Calculated properties

1. amorphous InGaZnO_x (In/Ga/Zn molar ratio 4/1/1), In atom (bonded to 5 O at 2.06 to 2.24 Å), undefected host, quenched structure no. 1: LAK on r²SCAN geometries (remark: such values missed their lab check, which had only other elements; a learned potential made the glass) indium-115 quadrupolar coupling C_Q 277 MHz
2. gaseous Zn(acac)2(PH3), acac: acetylacetonato: PBE0-D3(BJ) shortest centre–ligand Zn–O bond length 1.933 Å, longest center-to-ligand Zn-O distance 1.942 Å, Zn-P bond distance, center to ligand 3.987 Å, IAO charge on the central Zn 1.53 e, q(Zn) of the central atom from Bader analysis 1.39 e
3. a-InGaZnO4 cooled at a rate of 3 × 10¹² K/s, O atom (bonded to 2 Ga and 1 Zn; 2.29 Å from the defect) at interstitial H (charge -1; as a hydroxyl; nearest metals Zn at 2.5 Å, Ga at 2.7 Å, Ga at 2.8 Å, Zn at 2.8 Å and In at 2.9 Å): r²SCAN (remark: not checked against measurements; a learned potential made the glass; metals trap two of the electrons, and in HSE06 such forms are almost never as stable as charge +1; without the cell's charged background, about 0.2 eV higher per unit of positive charge; with the core hole its sign may differ) initial-state O 1s core-level binding energy shift relative to the O average in the defect-free film 0.17 eV, initial-state oxygen 1s core-electron binding energy minus that of the same atom without the defect 0.04 eV
4. F⁻-induced Ge–H bond scission in the SiGe model cluster GeH(SiH3)(OH)–H in water, 3 additional explicit water molecules, 1 M etchant, associative pathway, not the lowest path found: ωB97M-V/SMD//B3LYP-D4 (remark: this method missed its lab check; rough, as a constrained structure stands in for a saddle; ωB97M-V's barriers for Ge and SiGe are far above those from measured etch rates) ΔG‡ at 25 °C (maximum rise in G from the reactants or any prior minimum) 149.2 kJ/mol
5. gas-phase dissociation ReO2(NMe2)⁻ → ReO2⁻ + NMe2: ωB97M-V//ωB97X-D3(BJ) (remark: not checked against measurements) reaction energy for dissociation at 0 K 3.25 eV
6. RuO4 on unpassivated, bare Rh(111), coverage 1.01 × 10¹⁴ cm⁻², molecular state: rev-vdW-DF2 (remark: partly dissociated, with a bond stretched by over 18%; at best metastable, as a reacted form is lower in r2SCAN+rVV10) shortest bond length between an Ru atom of the adsorbate and an Rh atom of the surface 2.41 Å
7. clean Ge(001)-2×1 with −3.0% in-plane biaxial strain, neutral C atom on Ge's site, slab model with a 1.20 nm² lateral cell: RPBE//r²SCAN+rVV10 (remark: r2SCAN+rVV10 missed its lab check) segregation energy from the ninth to the top atomic layer, negative if favourable -0.02 eV, ΔE(9→3) between dimer rows, negative when favorable 0.14 eV, energy of the atom in the third layer under a dimer row relative to the ninth layer -0.62 eV, ΔE(9→4) between dimer rows, negative when favorable 0.14 eV, E_seg, 9th → 4th layer, under a dimer row (negative if favorable) -0.44 eV, ΔE(9→6), negative when favorable -0.09 eV
8. dehydrated amorphous SiO2 surface exposing strained silicon atoms and bearing 1.4 free OH groups per square nanometer, O atom (bonded to H and C, and to Si of the surface) of intact adsorbed MeOH, surface coverage 0.69 nm⁻²: r²SCAN ΔSCF on r²SCAN+rVV10 geometries (remark: its lab check passed, but had no case like this; one small patch, and a learned potential made the glass; the surface is metastable, as it has a lower form) binding energy Eb of the oxygen 1s level with respect to the vacuum level of the surface without adsorbates (calibrated to one measured line) 541.53 eV, EB(O 1s) − EB(substrate O 1s) 3.36 eV, initial-state component of the O 1s binding energy shift with respect to the substrate line 2.92 eV, relaxation contribution to the O 1s chemical shift with respect to the substrate peak 0.44 eV